Calculated properties

At the DFT (r2SCAN) level, the complex formed by a silicon monovacancy and arsenic on the silicon site (V_Si–As_Si) in 4H-silicon carbide in P6_3mc, No. 186 (both on k sites of Si, spin moment 2 μB in charge state -1 and 1 μB in charge state -2) (remark: the spin is unsure; such barriers missed their lab check, and real ones can be far lower) shows a Marcus capture barrier (electron capture at charge -1) of 0.12 eV and a Marcus capture barrier (hole capture at charge -2) of 2.45 eV. At the HISS level, lithium on the aluminum site (Li_Al) in α-aluminum oxide in R-3c, No. 167 (μ_tot(q = -1) = 1 μB, μ_tot(q = -2) = 0 μB) (remark: the carrier changes its orbital on the way; such barriers missed their lab check, and real ones can be far lower) shows a Marcus capture barrier (hole capture at charge -2) of 0.02 eV. At the DD-r2SCAN level, Au on Zr's site in monoclinic ZrO2 in P21/c (net spin 0 μB at charge +1 and 1 μB at charge 0) (remark: one charge is never the lowest (negative U); the carrier changes its orbital on the way; one vibration describes it poorly; from an extrapolated curve; such barriers missed their lab check, and real ones can be far lower) shows a Marcus capture barrier (electron capture at charge +1) of 0.08 eV. At the DD-r2SCAN level, carbon on the oxygen site (C_O) in bixbyite indium(III) oxide in Ia-3, No. 206 (μ_tot(q = +6) = 0 μB, μ_tot(q = +5) = 1 μB) (remark: it has rearranged away from the named sites; one charge is never the lowest (negative U); an unsure charge correction; the host also self-traps holes; from an extrapolated curve; such barriers missed their lab check, and real ones can be far lower) shows a Marcus capture barrier (hole capture at charge +5) of 0.55 eV.